When the gas-phase dissociation W(CO)2(NO) → W(CO)2 + NO is calculated with CCSD(T)//ωB97X-D3(BJ) (remark: not checked against measurements; some of this molecule's thresholds have a large triples correction), the BDE(0 K) is 3.30 eV.
When Ti-doped monoclinic HfO₂ (P21/c) with 12.5% of cation sites substituted (clamped to the polar phase's (111) plane at -2% biaxial strain, in its own lowest orientation, one quasi-random Hf28Ti4O64 cell) is calculated with r²SCAN+rVV10 (remark: the monoclinic phase is strongly distorted), the Born effective charge Z* of Ti (average) is 5.29 e, the Born effective charge Z* of Hf (average) is 5.22 e and the Born effective charge Z* of O (average) is -2.61 e.
We ran r²SCAN ΔSCF on the F–Na complex (F_O–Na_Zn) in zinc monoxide (ZnO) (charge 0, atom: F with 3 Zn at 2.10 to 2.13 Å and 1 Na at 2.19 Å, part of the defect) (remark: such values missed their lab check, which had only other elements) and found that its F 1s core-level binding energy shift relative to substitutional F on the O site in charge state +1 is -0.39 eV, its F 1s BE shift due to initial-state effects, relative to the F-on-O defect at q = +1 is -0.67 eV and its final-state component of the F 1s CLS (vs. F_O with q = +1) is 0.28 eV.
When gaseous GaH3(NMe3)⁺ (doublet, cation of: trihydrido(trimethylamine)gallium) is calculated with ωB97X-D3(BJ), the Hirshfeld charge of the gallium atom is 0.48 e, the min. Hirshfeld charge, single terminal H on central Ga is -0.06 e, the maximum Hirshfeld charge among terminal H ligands on the Ga center is 0.02 e, the Hirshfeld charge on the trimethylamine ligand is 0.53 e, the spin population (Hirshfeld) of the gallium atom is 0.33 and the lowest net Hirshfeld spin on a single-atom hydrogen ligand of the gallium center is -0.01.
When SrAg₂Si₂ (I4/mmm, #139) is calculated with r2SCAN meta-GGA (remark: not checked against measurements), the ballistic-limit conductance per cross-sectional area, current crossing the (001) plane is 0.541 ×10¹⁵ S/m², the ballistic-limit conductance per cross-sectional area, current crossing the (100) plane is 0.452 ×10¹⁵ S/m², the ballistic-limit conductance per cross-sectional area, current crossing the (110) plane is 0.451 ×10¹⁵ S/m², the ballistic-limit conductance per cross-sectional area, current crossing the (101) plane is 0.468 ×10¹⁵ S/m², the ballistic-limit conductance per cross-sectional area, current crossing the (111) plane is 0.456 ×10¹⁵ S/m² and the orientation-averaged ballistic conductance per unit area is 0.486 ×10¹⁵ S/m².
We ran RPBE//rev-vdW-DF2 on N₂H₄* → NH₂NH* + H* on Ir(211) and found that its transition-state energy relative to the adsorbed reactant is 0.75 eV and its E_a,app (from the gas-phase reactant) is -0.48 eV.
When the gas-phase dissociative ionization e⁻ + SiH3(OMe) → SiH3 + OCH3⁺ (rearranged) + 2 e⁻ is calculated with ωB97M-V//ωB97X-D3(BJ) (remark: not checked against measurements), the 0 K thermochemical threshold energy is 11.86 eV.
When an O atom (bonded to 2 Si of the surface) of reacted N2O (split into N2 (with no bond to the surface) and O (on Si)) on Si(111), with one H on each top Si atom (coverage 0.87 per nm²) is calculated with PBEsol ΔSCF on r²SCAN+rVV10 geometries (remark: not checked against measurements; other products may be lower), the chemical shift ΔE_b of the oxygen 1s binding energy relative to oxygen bonded to nitrogen in N₂O vapour is -5.96 eV.
We ran DD-PBE0 on HSE06 geometries on a substitutional As impurity at the Zr site (As_Zr) in monoclinic zirconium(IV) oxide (P2₁/c, #14) (charge 0, spin 1/2, about C1 symmetry, nucleus: As with 4 O at 1.78 to 2.15 Å, part of the defect and with the most spin) (remark: this charge is never the stable one; the isotropic part lacks core polarization) and found that its ⁷⁵As isotropic hyperfine coupling constant a_iso is 4651 MHz and its ⁷⁵As anisotropic HFCC (A∥ − A_iso)/2 is 92.4 MHz.
When the reaction Ru(chd)(CO)3 → Ru(chd)(CO)2* + CO (Ru(chd)(CO)3 = tricarbonyl(1,3-cyclohexadiene)ruthenium) at a full inhibitor layer of acetic acid (bound by AcOH + NH2* → C2H3O2* + NH3; 4.3 per nm²), less one molecule per cell, on amorphous Si₃N₄ with 4.3×10¹⁴ cm⁻² NH₂ and 4.3×10¹⁴ cm⁻² NH (1.16 nm² cell, gas at 10 Pa) is calculated with transition-state theory on optB88-vdW//r²SCAN+rVV10 (remark: not checked against measurements; its edge-sharing tetrahedra may be unusually reactive; one patch of a glass that a learned potential made; the slab has a lower form; with estimated vibrations), the Arrhenius-form activation energy for release of the gaseous product from the surface at 250 °C is 0.28 eV and the log10 of the rate coefficient for desorption of the gaseous product in s⁻¹ at 250 °C is 11.3.
We ran r2SCAN meta-GGA on the Σ5 (310)[001] symmetric tilt coincidence-site-lattice boundary in CsCl-type NiAl with Mn occupying the Ni site (substituting on the most open Ni site, one solute atom per 0.78 nm²) (remark: not checked against measurements) and found that its energy of the segregated solute minus that of the solute on a substitutional site in bulk NiAl is -0.69 eV.
When an O atom (bonded to 2 In and 2 Ga; to 1 In and 2 Ga without the defect; 3.95 Å from the defect) at interstitial H (charge +1; as a hydroxyl; nearest metals Ga at 2.3 Å, Zn at 2.5 Å, Zn at 2.9 Å, In at 3.0 Å and In at 3.1 Å) in amorphous indium gallium zinc oxide with an atomic ratio of In:Ga:Zn = 2:2:1 is calculated with LAK on r²SCAN geometries (remark: such values missed their lab check; a learned potential made the glass), the ¹⁷O C_Q is -2.18 MHz.